First-principles data

crystal & system & functional & remark & reaction energy (from the separated reactants to the adsorbed products) [eV] \\
\hline
hydroxylated h-La$_2$O$_3$(0001) with 10.0 OH nm⁻² & reaction [C4H9S]* + MoCl5 → Cl* + [C4H9S]MoCl4 at a full inhibitor layer of butanethiol (bound by BuSH + OH* → C4H9S* + H2O; 5.8 per nm²), less one molecule per cell,, 1.20 nm² cell & r²SCAN+rVV10 & not checked against measurements; in the adsorbed product the ligand only bridges to the surface; other bonds change too; the slab has a lower form; the surface has many forms, and lower ones may exist & -1.29 \\